Computed values

monoclinic Ca2 N3 V1 (001) (C2/c, no. 15) was studied in r2SCAN+rVV10, where its surface energy γ equals 1.37 J/m².
Within r2SCAN+rVV10, calcium-ferrite-type CaGa2O4 (Pnma, no. 62) is found to have a magnetic moment of 0.00 μB per atom.
Within r2SCAN+rVV10, rhombohedral Bi1 La2 Te1 (R-3m, no. 166) is found to have a cell volume per atom of 35.1 Å³ per atom.
Within Boltzmann equation in r2SCAN, tetragonal Ba6 Ga2 O10 (I4/m, no. 87) (temperature: 300) is found to have an isotropic average of the lattice thermal conductivity at 300 K at the r2SCAN level of 1.53 W m⁻¹ K⁻¹, a worst-direction phonon thermal conductivity k_ph at 300 K (Boltzmann transport, r2SCAN) of 1.52 W m⁻¹ K⁻¹, a r2SCAN Boltzmann-transport lattice thermal conductivity anisotropy (highest/lowest direction) at 300 K of 1.01, a r2SCAN BTE mode-averaged phonon linewidth normalized by frequency at 300 K of 4.00 % and a ratio of coherence conductivity κ_c to total lattice thermal conductivity κ_L at 300 K (BTE with the r2SCAN functional) of 20.44 %.
tetragonal Cu2 K1 Sr1 Te4 (105) (I4mm, no. 107) was studied in r2SCAN+rVV10 (remark: perhaps lowered by a distortion), where its surface energy γ equals 0.44 J/m².
MnFeSn4 (I422) was studied in r2SCAN+rVV10, where its formation energy equals 0.02 eV/atom.
Within r2SCAN+rVV10, monoclinic As2 S1 Se2 (20-1) (C2/m, no. 12) is found to have a surface energy γ of 0.31 J/m².
Within r2SCAN, tetragonal Al8 Fe4 Nb1 (I4/mmm, no. 139) is found to have a formation energy of -0.30 eV/atom.